- HfTi2SiO8 (Cmm2): r²SCAN+D3(BJ)-ATM energy of formation -3.3 eV per atom